Calculated properties

InMgSm [P6̄2m] was studied in DFT-r2SCAN, where its Mg-site Vzz equals -0.27 ×10²¹ V/m², its Mg quadrupolar asymmetry parameter ηQ equals 0.83, its Mg NQCC (absolute value) equals 1.28 MHz and its position of the highest-frequency peak in the magnesium NQR spectrum equals 0.348 MHz.
NiAsP [P2₁/c] was studied in DFT-r2SCAN, where its Ni-site Vzz equals 0.97 ×10²¹ V/m², its Ni quadrupolar asymmetry parameter ηQ equals 0.21, its Ni NQCC (absolute value) equals 3.81 MHz, its position of the highest-frequency peak in the nickel NQR spectrum equals 1.92 MHz, its As-site Vzz equals 6.07 ×10²¹ V/m² and its As quadrupolar asymmetry parameter ηQ equals 0.34.
Within DFT-r2SCAN, Al₃Fe₂ [I4/mmm] is found to have a Fe-site Vzz of 0.47 ×10²¹ V/m² and a Fe quadrupolar asymmetry parameter ηQ of 0.25.
RuNi₃Sc₂ [R3̄m] was studied in DFT-r2SCAN, where its Sc-site Vzz equals 0.92 ×10²¹ V/m², its Sc quadrupolar asymmetry parameter ηQ equals 0.00, its Sc NQCC (absolute value) equals 4.87 MHz, its position of the highest-frequency peak in the scandium NQR spectrum equals 1.04 MHz, its Ni-site Vzz equals -2.37 ×10²¹ V/m² and its Ni quadrupolar asymmetry parameter ηQ equals 0.54.
BaSnBi [Immm] was studied in r²SCAN+rVV10, where its Bi-site Vzz equals -64.2 ×10²¹ V/m², its Bi quadrupolar asymmetry parameter ηQ equals 0.05, its Bi NQCC (absolute value) equals 655 MHz and its position of the highest-frequency peak in the bismuth NQR spectrum equals 109 MHz.
Within r²SCAN+U, Sr3Co2O7 [I4/mmm] is found to have a Co-site Vzz of 14.5 ×10²¹ V/m², a Co quadrupolar asymmetry parameter ηQ of 0.00, a Co NQCC (absolute value) of 147 MHz and a position of the highest-frequency peak in the cobalt NQR spectrum of 31.5 MHz.
La4O4SeS2 [Amm2] was studied in DFT-r2SCAN, where its Se-site Vzz equals 5.44 ×10²¹ V/m², its Se quadrupolar asymmetry parameter ηQ equals 0.86, its S-site Vzz equals 24.5 ×10²¹ V/m², its S quadrupolar asymmetry parameter ηQ equals 0.03, its S NQCC (absolute value) equals 41.2 MHz and its position of the highest-frequency peak in the sulfur NQR spectrum equals 20.6 MHz.
Ga₃Mo₄Zr₂C₃ [C2/c] was studied in DFT-r2SCAN, where its Zr-site Vzz equals -1.34 ×10²¹ V/m², its Zr quadrupolar asymmetry parameter ηQ equals 0.74, its Zr NQCC (absolute value) equals 5.68 MHz and its position of the highest-frequency peak in the zirconium NQR spectrum equals 1.57 MHz.
Within DFT-r2SCAN, Zn₂Li₃ [R3̄m] is found to have a Zn-site Vzz of 1.40 ×10²¹ V/m², a Zn quadrupolar asymmetry parameter ηQ of 0.00, a Zn NQCC (absolute value) of 4.14 MHz and a position of the highest-frequency peak in the zinc NQR spectrum of 1.24 MHz.
RhNi₂Ta₂ [P4/mbm] was studied in DFT-r2SCAN, where its Ta-site Vzz equals -7.88 ×10²¹ V/m², its Ta quadrupolar asymmetry parameter ηQ equals 0.50, its Ta NQCC (absolute value) equals 604 MHz, its position of the highest-frequency peak in the tantalum NQR spectrum equals 126 MHz, its Ni-site Vzz equals 7.12 ×10²¹ V/m² and its Ni quadrupolar asymmetry parameter ηQ equals 0.24.
Ag₂CoLa₈ [C2/m] was studied in DFT-r2SCAN, where its Co-site Vzz equals -1.12 ×10²¹ V/m², its Co quadrupolar asymmetry parameter ηQ equals 0.56, its Co NQCC (absolute value) equals 11.4 MHz, its position of the highest-frequency peak in the cobalt NQR spectrum equals 2.35 MHz, its Ag-site Vzz equals 8.39 ×10²¹ V/m² and its Ag quadrupolar asymmetry parameter ηQ equals 0.52.
Within DFT-r2SCAN, GaPt₅ [Cmmm] is found to have a Ga-site Vzz of 1.48 ×10²¹ V/m², a Ga quadrupolar asymmetry parameter ηQ of 0.85, a Ga NQCC (absolute value) of 6.12 MHz and a position of the highest-frequency peak in the gallium NQR spectrum of 3.41 MHz.
Within DFT-r2SCAN, barium yttrium niobate (Ba₂YNbO₆) [C2/m] is found to have a Ba-site Vzz of -2.06 ×10²¹ V/m², a Ba quadrupolar asymmetry parameter ηQ of 0.58, a Ba NQCC (absolute value) of 11.8 MHz, a position of the highest-frequency peak in the barium NQR spectrum of 6.20 MHz, an Y-site Vzz of -0.52 ×10²¹ V/m² and an Y quadrupolar asymmetry parameter ηQ of 0.99.
Within DFT-r2SCAN, Ba2Ag2In3 [C2/m] is found to have a Ba-site Vzz of 11.4 ×10²¹ V/m², a Ba quadrupolar asymmetry parameter ηQ of 0.91, a Ba NQCC (absolute value) of 65.0 MHz, a position of the highest-frequency peak in the barium NQR spectrum of 36.7 MHz, an Ag-site Vzz of 8.13 ×10²¹ V/m² and an Ag quadrupolar asymmetry parameter ηQ of 0.10.
Pt₂MgCa₈ [C2/m] was studied in DFT-r2SCAN, where its Mg-site Vzz equals -0.73 ×10²¹ V/m², its Mg quadrupolar asymmetry parameter ηQ equals 0.24, its Mg NQCC (absolute value) equals 3.53 MHz and its position of the highest-frequency peak in the magnesium NQR spectrum equals 1.05 MHz.
HfScY₂P₄ [P2/m] was studied in DFT-r2SCAN, where its Sc-site Vzz equals 0.39 ×10²¹ V/m², its Sc quadrupolar asymmetry parameter ηQ equals 0.68, its Sc NQCC (absolute value) equals 2.08 MHz, its position of the highest-frequency peak in the scandium NQR spectrum equals 0.425 MHz, its Hf-site Vzz equals 2.69 ×10²¹ V/m² and its Hf quadrupolar asymmetry parameter ηQ equals 0.83.
Mn₂V₁₃ [P1̄] was studied in DFT-r2SCAN, where its Mn-site Vzz equals -0.97 ×10²¹ V/m², its Mn quadrupolar asymmetry parameter ηQ equals 0.84, its Mn NQCC (absolute value) equals 7.77 MHz and its position of the highest-frequency peak in the manganese NQR spectrum equals 2.11 MHz.
Within DFT-r2SCAN, W₂CuYO₈ [P1̄] is found to have a W-site Vzz of 20.3 ×10²¹ V/m² and a W quadrupolar asymmetry parameter ηQ of 0.76.
lanthanum(III) sulfate (La₂(SO₄)₃) [C2/c] was studied in DFT-r2SCAN, where its La-site Vzz equals -4.93 ×10²¹ V/m², its La quadrupolar asymmetry parameter ηQ equals 0.17, its La NQCC (absolute value) equals 24.6 MHz and its position of the highest-frequency peak in the lanthanum NQR spectrum equals 5.25 MHz.
Ir₂CoTi₃ [Cmmm] was studied in DFT-r2SCAN, where its Co-site Vzz equals 3.55 ×10²¹ V/m², its Co quadrupolar asymmetry parameter ηQ equals 0.08, its Co NQCC (absolute value) equals 36.0 MHz and its position of the highest-frequency peak in the cobalt NQR spectrum equals 7.71 MHz.
Li2PbPuBr8 [P-1] was studied in r²SCAN+U, where its Li-site Vzz equals 0.074 ×10²¹ V/m², its Li quadrupolar asymmetry parameter ηQ equals 0.41, its Li NQCC (absolute value) equals 0.071 MHz, its position of the highest-frequency peak in the lithium NQR spectrum equals 0.037 MHz, its Pb-site Vzz equals -17.5 ×10²¹ V/m² and its Pb quadrupolar asymmetry parameter ηQ equals 0.81.
Within r²SCAN+U, MoSrSiO₅ [C2/c] is found to have a Sr-site Vzz of 10.4 ×10²¹ V/m², a Sr quadrupolar asymmetry parameter ηQ of 0.30, a Sr NQCC (absolute value) of 76.5 MHz, a position of the highest-frequency peak in the strontium NQR spectrum of 12.7 MHz, a Mo-site Vzz of -12.9 ×10²¹ V/m² and a Mo quadrupolar asymmetry parameter ηQ of 0.97.
InSeO₄F [C2/m] was studied in DFT-r2SCAN, where its F-site Vzz equals 8.28 ×10²¹ V/m² and its F quadrupolar asymmetry parameter ηQ equals 0.84.
Within DFT-r2SCAN, AlSr₈ [I4/mmm] is found to have an Al-site Vzz of -1.27 ×10²¹ V/m², an Al quadrupolar asymmetry parameter ηQ of 0.00, an Al NQCC (absolute value) of 4.51 MHz and a position of the highest-frequency peak in the aluminum NQR spectrum of 1.35 MHz.
Within DFT-r2SCAN, Sr2Ir3InGa4 [P-4m2] is found to have a Sr-site Vzz of 3.19 ×10²¹ V/m², a Sr quadrupolar asymmetry parameter ηQ of 0.59, a Sr NQCC (absolute value) of 23.5 MHz, a position of the highest-frequency peak in the strontium NQR spectrum of 3.81 MHz, an In-site Vzz of 1.86 ×10²¹ V/m² and an In quadrupolar asymmetry parameter ηQ of 0.00.
Ag₄Ca₂Sr [Immm] was studied in DFT-r2SCAN, where its Sr-site Vzz equals 1.06 ×10²¹ V/m², its Sr quadrupolar asymmetry parameter ηQ equals 0.12, its Sr NQCC (absolute value) equals 7.82 MHz, its position of the highest-frequency peak in the strontium NQR spectrum equals 1.30 MHz, its Ca-site Vzz equals -0.41 ×10²¹ V/m² and its Ca quadrupolar asymmetry parameter ηQ equals 0.56.
NpNaCsCl₆ [P3̄1c] was studied in r²SCAN+U, where its Cs-site Vzz equals -3.85 ×10²¹ V/m², its Cs quadrupolar asymmetry parameter ηQ equals 0.00, its Cs NQCC (absolute value) equals 0.320 MHz, its position of the highest-frequency peak in the cesium NQR spectrum equals 0.068 MHz, its Na-site Vzz equals 0.127 ×10²¹ V/m² and its Na quadrupolar asymmetry parameter ηQ equals 0.00.
HfZr2TiN [P4/mmm] was studied in DFT-r2SCAN, where its Hf-site Vzz equals 8.97 ×10²¹ V/m², its Hf quadrupolar asymmetry parameter ηQ equals 0.00, its Hf NQCC (absolute value) equals 731 MHz, its position of the highest-frequency peak in the hafnium NQR spectrum equals 157 MHz, its Zr-site Vzz equals -12.3 ×10²¹ V/m² and its Zr quadrupolar asymmetry parameter ηQ equals 0.22.
AuPt₂Ti₂ [P4/mbm] was studied in DFT-r2SCAN, where its Ti-site Vzz equals -4.01 ×10²¹ V/m², its Ti quadrupolar asymmetry parameter ηQ equals 0.90, its Ti NQCC (absolute value) equals 24.0 MHz and its position of the highest-frequency peak in the titanium NQR spectrum equals 4.69 MHz.
Within r²SCAN+rVV10, YLaTe₂ [R3m] is found to have a La-site Vzz of -2.05 ×10²¹ V/m², a La quadrupolar asymmetry parameter ηQ of 0.00, a La NQCC (absolute value) of 10.2 MHz, a position of the highest-frequency peak in the lanthanum NQR spectrum of 2.19 MHz, an Y-site Vzz of -1.91 ×10²¹ V/m² and an Y quadrupolar asymmetry parameter ηQ of 0.00.
Within DFT-r2SCAN, Zn₆Hf₅Sc [Immm] is found to have a Sc-site Vzz of -0.40 ×10²¹ V/m², a Sc quadrupolar asymmetry parameter ηQ of 0.57, a Sc NQCC (absolute value) of 2.14 MHz and a position of the highest-frequency peak in the scandium NQR spectrum of 0.443 MHz.
Within DFT-r2SCAN, Mg₂Sc₄Y [Cmmm] is found to have an Y-site Vzz of 4.86 ×10²¹ V/m², an Y quadrupolar asymmetry parameter ηQ of 0.40, a Mg-site Vzz of 1.56 ×10²¹ V/m², a Mg quadrupolar asymmetry parameter ηQ of 0.22, a Mg NQCC (absolute value) of 7.50 MHz and a position of the highest-frequency peak in the magnesium NQR spectrum of 2.23 MHz.